DFT results

[DD-PBE0 on HSE06 geometries] monoclinic zirconium dioxide, complex formed by a carbon-on-oxygen substitution and an yttrium-on-zirconium substitution, charge +2, spin 1/2, on the O site with 3 Zr at a mean 2.09 Å, about C1 symmetry, nucleus: Zr with 6 O at 2.04 to 2.32 Å and 1 C at 2.54 Å, 2.54 Å from the atom with the most spin (remark: the isotropic part is numerically unsure by about 3 MHz; the isotropic part lacks core polarization): ⁹¹Zr Fermi contact term A_iso = -41.3 MHz
[PBEsol on HSE06 geometries] HZO (HfZrO₄) in No. 7, complex formed by a nitrogen-on-oxygen substitution and an yttrium-on-zirconium substitution, polar orthorhombic phase, Hf and Zr in alternate (001) planes, charge +1, spin 1/2, on the O site with 2 Hf and 1 Zr at a mean 2.11 Å, about C1 symmetry, nucleus: Zr with 7 O at 1.99 to 2.26 Å, 2.99 Å from the atom with the most spin (remark: the isotropic part is numerically unsure by about 3 MHz; the isotropic part lacks core polarization): ⁹¹Zr Fermi contact term A_iso = -6.27 MHz